| Compound | Space group | Functional | Number of electrons in occupied 5s states per Sb atom | Occupied Sb 5s band centre relative to EF [eV] | Number of electrons in occupied 5p states per Sb atom | Occupied Sb 5p band centre relative to EF [eV] |
|---|---|---|---|---|---|---|
| BiPd₄Sb₃Sr₂ | P4̄m2, No. 115 | r²SCAN | 1.7 | -9.70 | 3.8 | -3.18 |